Compound, Space group, Functional, Theoretical lowest direct bandgap [eV], experiment
Cu2O, P4_32_12, DFT-HSE06, 1.161, Cu2O (Pn-3m): band gap = 2.0 eV (bulk)